Simulation summary

compound  space group  system  method  remark  result  measured
C16 copper dialuminide(100) slab  -  outermost layer half a layer of Al, subsurface Cu and, on the other side, outermost layer half a layer of Al, subsurface Al  DFT (r2SCAN)  -  mean surface energy 1.42 J/m²; mean tensile surface stress averaged over directions -0.4 N/m  -
Ta2Pt3Se8  Pbam  V(Ta)  r2SCAN with HSE06 band edges  -  transition level above valence band (+1/0) 0.35 eV; transition level below conduction band (+1/0) 0.82 eV; transition level above valence band (0/-1) 0.69 eV; transition level below conduction band (0/-1) 0.48 eV  -
Ti0.25Fe0.75B  Pnma  randomly substituted solid solution  DFT (r2SCAN)  -  mean nearest neighbour distances (Ti–B) 2.27 Å; mean nearest neighbour distances (Fe–B) 2.21 Å  -
Zr3Ta2C5  R-3m  (Ta_Zr + Zr_Ta) defect complex, charge: 0  DFT (r2SCAN)  -  energy to exchange two nearby atoms 0.04 eV  -
SrCuInS3  P21/m  V(S), Wyck. 2e, frac. coords [0.78, 0.25, 0.47]  DD-RSH-CAM  -  transition level above valence band (+2/0) 1.10 eV; transition level below conduction band (+2/0) 1.23 eV  -
La2Ni2O5  C2/c  -  r2SCAN+U  -  net moment 0.00 μB/atom  -
RbSb2  C2/m  self-trapped hole polaron  r2SCAN+rVV10  no self-trapped carrier was found  trapping energy 0.00 eV  -
wurtzite indium(III) antimonide  -  Sb(In)  r2SCAN+rVV10 with HSE06 band edges  -  transition level above valence band (+2/+1) 0.07 eV; transition level below conduction band (+2/+1) 0.29 eV; transition level above valence band (+1/0) 0.35 eV; transition level below conduction band (+1/0) 0.02 eV  -
LaSi2P6  Cmc21  O on P's site, site 8b at 0.21 0.12 0.04, in the growth that favours it most  r2SCAN with HSE06 band edges  -  formation energy with Fermi level at valence band top (charge +1) 1.19 eV; formation energy with Fermi level at valence band top (charge -1) 3.33 eV  -
Ba2NiIrIn4(100) slab  Amm2  outermost layer half a layer of In, subsurface BaNi  DFT (r2SCAN)  -  work function 3.30 eV  -
LaSe2  P21/c  Sb on Se's site, site 4e at 0.5 0.68 0.38, in the growth that favours it most  r2SCAN+rVV10 with HSE06 band edges  further charges may be stable  formation energy with Fermi level at valence band top (charge -1) 1.02 eV  -
InGaZnO4  P2/m  Si on Ga's site next to Sn on Ga's site, an ordered alloy  hybrid DFT (HSE06)  at or just beyond a band edge in HSE06  transition level above valence band (+2/0) 3.03 eV; transition level below conduction band (+2/0) -0.05 eV  -
alpha-quartz SiO2  P3221  Al on Si's site next to Zr on Si's site  hybrid DFT (HSE06)  -  binding energy (positive if they attract) (Fermi level at mid-gap) -0.14 eV; binding energy (positive if they attract) (Fermi level at the conduction band's bottom) -0.42 eV; binding energy (positive if they attract) (between neutral defects) 0.16 eV  -
BaCoN3  C2/m  (11-1) surface, ending in N over N and N, from the bulk band edges  hybrid DFT (HSE06)  -  ionization energy 3.58 eV  -
Fe3Ga4(11-1) slab  C2/m  outermost layer half a layer of Fe, subsurface FeGa  DFT (r2SCAN)  -  moment within spheres of topmost atoms (Fe) 2.73 μB  -
silver gallium ditelluride (AgGaTe2)  P-4m2  (101) face, outermost layer AgGa, subsurface Te  r2SCAN+rVV10  -  work function 4.54 eV  -
La2ZnGa10  I4/mmm  (100) surface, ending in La2ZnGa10 over La2ZnGa10  DFT (r2SCAN)  -  tensile surface stress averaged over directions 1.8 N/m  -
type-I clathrate Si  Pm-3n  (110) surface, ending in half a plane of Si over Si and 2 Si  DFT (r2SCAN)  -  surface energy 1.29 J/m2  Si (Fd-3m): surface energy = 1.81 J/m² (single crystal, (110) face, double cantilever beam)
cobalt monogermanide (CoGe)  Pnma  (011) face, outermost layer Ge, subsurface Co  DFT (r2SCAN)  -  work function 4.55 eV  -
CaNiGa6  P4/mmm  (102) surface, ending in Ga over 2 Ga  DFT (r2SCAN)  -  surface energy 0.92 J/m2  -
MgCdO2  Cm  Fe on Mg's site, site 2a at 0.26 0 0.76  r2SCAN with HSE06 band edges  further charges may be stable; Its formation energy is below zero at every Fermi level, so either the crystal takes up this defect in bulk, or a competing phase that would limit it isn't listed  unpaired electrons (charge +2) 4; unpaired electrons (charge +1) 5  -
PtSn2Bi2Se2  C2/m  -  r2SCAN+rVV10  -  exfoliation energy 31.5 meV/Å²; exfoliation energy 112 meV/atom; layer states at Fermi level 0.37 per eV per atom; layer work function 4.83 eV; layer thickness between outermost nuclei 6.13 Å  -
Ba4O3  R-3m  (01-15) surface, ending in Ba over O  r2SCAN+rVV10  -  work function 2.62 eV  -
ZrCoGa  P-62m  dilute Si impurity  DFT (r2SCAN)  it replaces Ga  heat of solution at saturation 0.30 eV; change of volume -2.5 Å³ per solute atom  -
molybdenum borosilicide (T2)  -  (001) face, outermost layer half a layer of Si, subsurface 2 Mo  DFT (r2SCAN)  -  tensile surface stress averaged over directions 2.1 N/m  -
Ca2Co12P7(11-20) slab  P-6  outermost layer CoP, subsurface P  DFT (r2SCAN)  -  work function 4.59 eV  -
ScHfN2(110) slab  P4/mmm  outermost layer ScHfN2, subsurface ScHfN2  DFT (r2SCAN)  -  tensile surface stress averaged over directions 3.4 N/m  -
Zr5C4N(10-11) slab  R-3m  outermost layer half a layer of C, subsurface Zr, C, Zr, C, Zr and C  DFT (r2SCAN)  -  work function 3.93 eV  -
Al2GeSe  I-42d  Ge(Se)  r2SCAN with HSE06 band edges  further charges may be stable  emission width at 300 K (hole capture at charge -2) 0.23 eV  -
ordered Mg0.5Zn0.5Se  Pmc21  V(Se), 2a position with (x, y, z) = (0, 0.17, 0.38)  hybrid DFT (HSE06)  -  transition level above valence band (+2/0) 1.74 eV; transition level below conduction band (+2/0) 1.26 eV; transition level above valence band (0/-1) 2.94 eV; transition level below conduction band (0/-1) 0.06 eV  -
RhTeBr  P3m1  -  r2SCAN+rVV10  -  energy of formation -0.53 eV/atom  -
Ag3Cu3P2S8  P1  Cu(Ag), lattice site 1a (0.01 0.47 0.74), growth environment most favourable for its incorporation  r2SCAN with HSE06 band edges  -  formation energy with Fermi level in mid gap -0.02 eV  -